Computed values

When scandium and vanadium co-doped HfO2, monoclinic P21/c polymorph, 3.12% and 3.12% of cation sites respectively (fully relaxed Hf30ScVO64 supercell, one special quasi-random structure) is calculated with r2SCAN (remark: not checked against measurements), the tr(ε∞)/3 is 4.68.
We ran r2SCAN+rVV10 on the polar Pca2₁ phase of HfO2 with 6.25 cat.% Y and H on 3.12% of anion sites (fully relaxed Hf30Y2O62H2 supercell, one special quasi-random structure) (remark: not checked against measurements) and found that its tr(ε∞)/3 is 4.70.
We ran r2SCAN on Hf0.5Zr0.5O2 (polar orthorhombic, No. 29) doped with Sr and Nb on 6.25% and 12.5% of the cation sites respectively (fully relaxed Hf13Zr13Nb4Sr2O64 supercell, one special quasi-random structure) (remark: not checked against measurements) and found that its tr(ε∞)/3 is 4.99.
When P21/c monoclinic Hf0.5Zr0.5O2 with cation-site La (6.25%) and anion-site Cl (3.12%) (fully relaxed Hf15Zr15La2O62Cl2 supercell, one special quasi-random structure) is calculated with r2SCAN+rVV10 (remark: not checked against measurements), the tr(ε∞)/3 is 4.80.